DFT results

Q: What does DFT-r2SCAN give for ScZr (space group Cmcm)?
A: The interband ε2 (0.5 eV) is 28, the interband ε2 (0.75 eV) is 30, the interband ε2 (1 eV) is 29, the interband ε2 (1.25 eV) is 26, the interband ε2 (1.5 eV) is 28 and the interband ε2 (2 eV) is 30.